Calculated properties

Q: What does optPBE-vdW give for CsY2TlSe4 (space group P-6m2)?
A: The directionally averaged hole effective mass (harmonic mean) is 0.669 m_e.

Q: What does LDA give for Sn2SiN4 (space group Imma)?
A: The directionally averaged hole effective mass (harmonic mean) is 0.980 m_e.

Q: What does MS1 give for monoclinic NbSe2Br2 (space group C2/m)?
A: The directionally averaged hole effective mass (harmonic mean) is 1.877 m_e.

Q: What does r2SCAN give for monoclinic Ba3Sr3S2Te2Se2 (space group P2/m)?
A: The directionally averaged hole effective mass (harmonic mean) is 0.489 m_e, the Hill shear modulus is 23.97 GPa, the modulus of elasticity (Hill average) is 59.78 GPa, the energy relative to the composition-weighted average of Ba3STeSe and Sr3STeSe in their P2/m forms is 38.38 meV/atom, the ν_VRH is 0.247 and the longitudinal wave velocity of the polycrystalline aggregate is 3.969 km s⁻¹.

Task: estimate the r2SCAN result for orthorhombic MgHg2S3 (space group Cmc21).
Answer: directionally averaged hole effective mass (harmonic mean) 0.395 m_e, Hill shear modulus 16.65 GPa, modulus of elasticity (Hill average) 45.63 GPa, ν_VRH 0.370, longitudinal wave velocity of the polycrystalline aggregate 3.733 km s⁻¹ and shear sound speed (polycrystalline) 1.693 km s⁻¹

Task: estimate the PBEsol result for monoclinic PbSnMgSe3 (space group C2) (remark: doubtful: the gap is so narrow that the bands may be inverted).
Answer: directionally averaged hole effective mass (harmonic mean) 0.166 m_e

Task: estimate the r2SCAN result for hexagonal LiBa2AgP2 (space group P-6m2).
Answer: directionally averaged hole effective mass (harmonic mean) 0.190 m_e

Task: estimate the HSE12s result for a two-dimensional (2D) nanosheet of monoclinic WMo2S5Te (space group Cm) (3-layer slab) (remark: doubtful: the gap is so narrow that the bands may be inverted).
Answer: directionally averaged hole effective mass (harmonic mean) 1.422 m_e

Q: What does LDA give for monoclinic Ca4Ag2BiSbS8 (space group C2/m)?
A: The directionally averaged hole effective mass (harmonic mean) is 0.511 m_e.

Task: estimate the rev-vdW-DF2 result for a sheet of SnO (space group Pca21) (2 layers).
Answer: directionally averaged hole effective mass (harmonic mean) 2.437 m_e

Task: estimate the r2SCAN result for monoclinic Pb3SnSe2Te2 (space group Cm) (remark: doubtful).
Answer: directionally averaged hole effective mass (harmonic mean) 0.167 m_e

Task: estimate the MS-B86bl result for triclinic AsNbO4 (space group P-1).
Answer: directionally averaged hole effective mass (harmonic mean) 1.704 m_e

Q: What does PBEsol give for tetragonal Cs2MgI4 (space group I4/mmm)?
A: The directionally averaged hole effective mass (harmonic mean) is 1.112 m_e, the Hill shear modulus is 5.29 GPa, the modulus of elasticity (Hill average) is 14.03 GPa, the single-crystal elastic constant C11 is 26.45 GPa and the single-crystal elastic constant C12 is 5.56 GPa.

Q: What does PBEsol give for monoclinic Y2TaNbO8 (space group P2) (remark: doubtful)?
A: The directionally averaged hole effective mass (harmonic mean) is 1.761 m_e.

Q: What does r2SCAN give for monoclinic Ba4PI5 (space group C2/m) (remark: doubtful)?
A: The directionally averaged hole effective mass (harmonic mean) is 3.550 m_e.

Q: What does r2SCAN+D3(BJ) give for a two-dimensional (2D) nanosheet of monoclinic In3Ga3Se4Te2 (space group Cm) (2-layer slab)?
A: The directionally averaged hole effective mass (harmonic mean) is 2.346 m_e.

Task: estimate the r2SCAN+D3(BJ) result for a two-dimensional (2D) nanosheet of orthorhombic CaO4Cl2 (space group Ccce) (number of layers: 1) (remark: doubtful).
Answer: directionally averaged hole effective mass (harmonic mean) 4.367 m_e

Q: What does PBEsol give for rhombohedral MgPb3S4 (space group R-3m) (remark: doubtful: the gap is so narrow that the bands may be inverted)?
A: The directionally averaged hole effective mass (harmonic mean) is 0.178 m_e.

Task: estimate the HLE17 result for tetragonal AgBGeO4 (space group I-4) (remark: doubtful).
Answer: directionally averaged hole effective mass (harmonic mean) 2.729 m_e

Task: estimate the r2SCAN+rVV10 result for orthorhombic RbNa2Bi (space group Pmmn) (remark: doubtful: the gap is so narrow that the bands may be inverted).
Answer: directionally averaged hole effective mass (harmonic mean) 0.154 m_e

Task: estimate the optB88-vdW+U result for orthorhombic GdYSc2O6 (space group Pmn21).
Answer: directionally averaged hole effective mass (harmonic mean) 0.993 m_e and max. atomic spin moment ms 6.840 μB

Q: What does SG4 give for rhombohedral KAcSeTe (space group R3m)?
A: The directionally averaged hole effective mass (harmonic mean) is 0.531 m_e.

Q: What does r2SCAN+rVV10 give for a sheet of PbGe2Br6 (space group C2/m) (2 layers)?
A: The directionally averaged hole effective mass (harmonic mean) is 1.676 m_e.

Task: estimate the SCAN+rVV10 result for orthorhombic Al6P2As3Sb (space group Pmm2).
Answer: directionally averaged hole effective mass (harmonic mean) 0.311 m_e

Q: What does PBEsol give for monoclinic RbAg2AuSe2 (space group C2/m)?
A: The directionally averaged hole effective mass (harmonic mean) is 0.456 m_e, the Hill shear modulus is 8.27 GPa, the modulus of elasticity (Hill average) is 20.74 GPa, the ω_max(Γ) of the simulation cell is 263.0 cm^-1, the energy relative to the composition-weighted average of RbAg3Se2 and RbAu3Se2 in their P-3m1 forms is -12.30 meV/atom and the ν_VRH is 0.254.

Task: estimate the LDA result for a two-dimensional (2D) nanosheet of monoclinic C3N2H4I (space group C2/m) (2-layer slab) (remark: doubtful).
Answer: directionally averaged hole effective mass (harmonic mean) 8.486 m_e

Q: What does r2SCAN+D3(BJ) give for a two-dimensional (2D) nanosheet of monoclinic MgBrAt (space group C2/m) (number of layers: 1) (remark: doubtful)?
A: The directionally averaged hole effective mass (harmonic mean) is 0.436 m_e.

Task: estimate the PBEsol result for cubic MgZrIrAl (space group F-43m).
Answer: directionally averaged hole effective mass (harmonic mean) 0.617 m_e, Hill shear modulus 64.81 GPa, modulus of elasticity (Hill average) 170.0 GPa, single-crystal elastic constant C11 194.5 GPa and single-crystal elastic constant C12 128.6 GPa

Q: What does rVV10 give for triclinic CoSb2O3Br2 (space group P-1) (remark: not the ground state; doubtful)?
A: The directionally averaged hole effective mass (harmonic mean) is 3.241 m_e.

Task: estimate the r2SCAN result for tetragonal Cs2CuAuCl2Br4 (space group I4/mmm).
Answer: directionally averaged hole effective mass (harmonic mean) 0.294 m_e

Task: estimate the rVV10 result for a sheet of AsSeCl (space group C2/m) (3 layers).
Answer: directionally averaged hole effective mass (harmonic mean) 0.645 m_e

Q: What does MGGAC give for MgGePAs (space group I212121)?
A: The directionally averaged hole effective mass (harmonic mean) is 0.333 m_e.